Computed values

formula  case  method  remark  result
third intermediate in the aqueous cleavage of the Si-O bond of Si(OH)F2-OH by acid hydrolysis with H3O⁺  3 further explicit waters, etchant at 1 mol/L, associative path; at this point: adduct  B3LYP-D4/C-PCM  -  length of the Si–O bond to the leaving group 1.892 Å
second intermediate in the aqueous cleavage of the Si-O bond of SiF3-OB(OH)3⁻ (a cluster model of borosilicate glass) by OH⁻  3 further explicit waters, etchant at 1 mol/L, associative path; at this point: adduct  B3LYP-D4/C-PCM  continuum solvation is poor at so high a charge  length of the Si–O bond to the leaving group 1.719 Å
third transition state in the aqueous cleavage of the Si-O bond of SiF3-OSi(OSiH3)3 (a cluster model of SiO2) by HF with H3O⁺  3 further explicit waters, etchant at 1 mol/L, its parts already together, associative path; at this point: H transfer  B3LYP-D4/C-PCM  -  length of the Si–O bond to the leaving group 1.816 Å; modulus of the imaginary frequency ω<sub>i</sub> 434 1/cm
intermediate in the aqueous cleavage of the Si-O bond of Si(OSiH3)(CH3)2-OSiH3 (a cluster model of a low-k organosilicate) by HF2⁻  3 further explicit waters, etchant at 1 mol/L, associative path; at this point: adduct  B3LYP-D4/C-PCM  -  length of the Si–O bond to the leaving group 1.903 Å; internuclear separation R(Si–F) of the new bond 1.813 Å; angle between the newly bound group and the leaving group at the reaction center 174 degrees
second transition state in the aqueous cleavage of the Si-O bond of Si(OSiH3)F2-OSiH3 (a cluster model of SiO2) by two HF  3 further explicit waters, etchant at 1 mol/L, its parts already together, associative path; at this point: 2 H transfers  B3LYP-D4/C-PCM  -  length of the Si–O bond to the leaving group 1.840 Å; modulus of the imaginary frequency ω<sub>i</sub> 400 1/cm
first intermediate in the aqueous cleavage of the Si-O bond of Si(OH)2F-OSiH3 (a cluster model of SiO2) by H3PO4 with H3O⁺  3 further explicit waters, etchant at 1 mol/L, its parts already together, associative path; at this point: adduct  B3LYP-D4/C-PCM  -  length of the Si–O bond to the leaving group 1.649 Å
intermediate in the aqueous cleavage of the Si-O bond of Si(CH3)(OH)2-OSiH3 (a cluster model of a low-k organosilicate) by water (helped by NH3)  3 further explicit waters, etchant at 1 mol/L, associative path; at this point: adduct  B3LYP-D4/C-PCM  -  length of the Si–O bond to the leaving group 1.861 Å
intermediate in the aqueous cleavage of the Si-O bond of Si(NHSiH3)2(OH)-OSiH3 (a cluster model of silicon oxynitride) by OH⁻  3 further explicit waters, etchant at 1 mol/L, associative path; at this point: adduct  B3LYP-D4/C-PCM  -  length of the Si–O bond to the leaving group 1.783 Å
third saddle point along the reaction path for Si–O bond rupture by H<sub>3</sub>PO<sub>4</sub> in water-solvated SiF<sub>3</sub>-OSi(OH)<sub>2</sub>F (cluster model for SiO<sub>2</sub>)  3 further explicit waters, etchant at 1 mol/L, associative path; at this point: H transfer  B3LYP-D4/C-PCM  -  length of the Si–O bond to the leaving group 1.848 Å; modulus of the imaginary frequency ω<sub>i</sub> 644 1/cm
the gas-phase reaction Si(CH3)3(OCH3) + cyclo[CH2SiH2CH2SiH2] → Si(CH3)3(CH2SiH2CH2SiH2OCH3)  second reactant: a molecular model of a carbosilane ring of two Si; surface modeled: a low-k organosilicate  ωB97X-D3(BJ)  -  length of the reacting Si–O bond in the first reactant 1.66 Å; Mayer bond index for the Si-O bond that reacts in the first reactant 1.12; q<sub>Hirshfeld</sub>(Si) in the first reactant 0.43 e; d(Si–C) of the reacting bond in the second reactant 1.89 Å; Mayer bond order (MBO) of the reactive Si–C bond in the second reactant 1.03; q<sub>Hirshfeld</sub>(Si) at the reaction site in reactant 2 0.34 e
second intermediate in the aqueous cleavage of the Si-O bond of Si(NH2)3-OSiH3 (a cluster model of silicon oxynitride) by H3PO4  3 further explicit waters, etchant at 1 mol/L, associative path; at this point: adduct  B3LYP-D4/C-PCM  -  length of the Si–O bond to the leaving group 1.936 Å
the second transition state in the aqueous cleavage of the Si-O bond of Si(OH)3-OSi(OH)3 (a cluster model of SiO2) by acid hydrolysis with H3O⁺  4 further explicit waters, etchant at 1 mol/L, associative path; at this point: H transfer  B3LYP-D4/C-PCM  -  length of the Si–O bond to the leaving group 1.849 Å; modulus of the imaginary frequency ω<sub>i</sub> 343 1/cm